CsMgAs (P4/nmm, No. 129) by DFT-r2SCAN (remark: doubtful) -> hole effective mass (harmonic mean over directions) 0.749 m₀
platinum ditelluride (PtTe2) (P-3m1, No. 164) by DFT-HSE06 -> electronic DOS in a window of about ±0.2 eV centered on the Fermi energy 0.312 states/eV per atom, mean magnitude of the group velocity on the Fermi surface 5.389 10⁵ m/s
Ca2ScC3 (Immm, No. 71) by MS1 -> volume 17.4 A^3/atom
CdBe5S4Te2 (P3m1) by DFT-r2SCAN -> hole effective mass (harmonic mean over directions) 0.362 m₀
YRuRh2C (P4/mmm, No. 123) by PET-OMat-S (machine-learned potential) -> isotropic shear modulus μ (Hill approximation) 103.0 GPa, E_Hill 263.9 GPa, C11 330.3 GPa, C12 122.6 GPa, C13 133.2 GPa, C33 370.8 GPa
Li2HfN2 (P-3m1, No. 164) by DFT-PBEsol -> lowest optical-branch frequency at the BZ center (negative for an imaginary mode) 200.5 1/cm, average electronic part of the relative permittivity 7.116, static refractive index n(0) averaged over directions 2.667, signed birefringence (n_ε − n_ω) -0.544
hexagonal-diamond germanium (P63/mmc, No. 194), (11-20)-plane biaxial strain: +2.4%, cell clamped out of plane by GFN1-xTB (tight binding) -> computed band gap 0.00 eV
BaCaNi (P21/m, No. 11), -2% [100] uniaxial strain by DFT-r2SCAN -> a 6.004 Å, lattice parameter b 4.226 Å, cell length c 8.430 Å, density 3.725 g/cc, mean nearest-neighbor separation 2.814 Å, min. Ni–1NN distance 2.446 Å
SnGe2Si5 (P-42m, No. 111), -1% [001] uniaxial strain by PBEsol on HSE06 bands + spin-orbit coupling -> direction-averaged hole drift mobility at 300 K 6126 cm²/Vs, μ_p (∥ stress, 300 K) 7912 cm²/Vs, μ_p (⊥ stress, avg., 300 K) 5233 cm²/Vs
LuCoPO (P4/nmm) by rMS-RPBEl -> net spin moment 0.12 μB/atom
Mg2Sc2Ni (I4/mmm, No. 139), (001)-plane biaxial strain: +2% by rSCAN -> electronic DOS in a window of about ±0.2 eV centered on the Fermi energy 0.507 states/eV per atom
CsRbV2N4 (F-43m, No. 216) by SevenNet-0 (machine-learned potential) -> isotropic shear modulus μ (Hill approximation) 30.07 GPa, E_Hill 82.39 GPa, ω_max(Γ) of the simulation cell 905.0 1/cm, polycrystalline Poisson's ratio ν (Hill average) 0.370, longitudinal sound velocity v_l (polycrystalline) 5.832 km s⁻¹, polycrystalline transverse sound velocity 2.651 km s⁻¹
LaNbSi3 (P63/mmc, No. 194) by DFT (LDA) -> electronic DOS in a window of about ±0.2 eV centered on the Fermi energy 0.470 states/eV per atom
MgLaCu2 (Fm-3m, No. 225) by r2SCAN+SOC -> volume 20.3 A^3/atom
YIn4GaN6 (C2/m) by PET-OMAD-S (machine-learned potential) (remark: without LO-TO splitting) -> highest-frequency Γ mode without LO–TO splitting 599 1/cm
Pt4S3Se3Te2 (P3m1, No. 156) by r2SCAN+rVV10 (remark: without LO-TO splitting) -> highest-frequency Γ mode without LO–TO splitting 313 1/cm
RbMg4SbBi2 (P4/mmm, No. 123) by DFT (LDA) (remark: doubtful) -> static dielectric constant ε_0 18.5
tantalum phosphide (TaP) (I41md, No. 109) by RPA@r2SCAN -> E_f -1.02 eV atom⁻¹
TaRuNiCu (P-1, No. 2) by DFT-r2SCAN -> electronic DOS in a window of about ±0.4 eV centered on the Fermi energy 0.330 states/eV per atom, ω_max(Γ) of the simulation cell 260.7 1/cm
ZrRhAu2 (P4/mmm, No. 123) by DFT-HSE06 -> volume 17.1 A^3/atom
Sr3Sc4O9 (R-3) by DFT-HSE06 -> computed band gap 5.27 eV
Au4AgIn (C2/m, No. 12), +1.6% [001] uniaxial strain by DFT-PBEsol -> electronic DOS in a window of about ±0.2 eV centered on the Fermi energy 0.324 states/eV per atom, strain energy 0.159 meV per atom, longitudinal stress in uniaxial tension (+) or compression (−) 0.093 GPa
NaLaTe2 (R-3m, No. 166) by DFT-r2SCAN -> electron effective mass 0.51 m₀
lithium gallium telluride (LiGaTe2) (P3m1, No. 156) by DFT-r2SCAN (remark: doubtful: the gap is so narrow that the bands may be crossed or inverted) -> computed direct band gap 0.674 eV [measured: LiGaTe2 (chalcopyrite, I-42d): band gap 2.31 eV]